r²SCAN+rVV10 gives C2/m NbSb2(20-1) on I4/mcm W2B(101) a W_sep of 2.90 J/m2, a closest atomic contact across the interface of 2.39 angstrom and a contact potential difference Φ(NbSb₂) − Φ(W₂B) of 0.371 eV.
r²SCAN+rVV10 with HSE06 band edges predicts that R-3 CaMgC2O6(10-11) on R-3c Cr2O3(01-12) has a band offset VBM(CaMgC₂O₆) − VBM(Cr₂O₃) of -1.60 eV and a band offset CBM(CaMgC₂O₆) − CBM(Cr₂O₃) of 1.05 eV.
r²SCAN+rVV10 with HSE06 band edges gives tetragonal germanium dioxide (100) on top of aluminum tantalate (010), coincidence cell 2 a band offset VBM(GeO₂) − VBM(AlTaO₄) of -1.48 eV and a band offset CBM(GeO₂) − CBM(AlTaO₄) of -2.71 eV.
r²SCAN+rVV10 predicts that Fd-3m YNi2(100) on Pnma TiSi(210) has a W_sep of 3.23 J/m2, a closest atomic contact across the interface of 2.26 angstrom and a contact potential difference Φ(YNi₂) − Φ(TiSi) of -0.468 eV.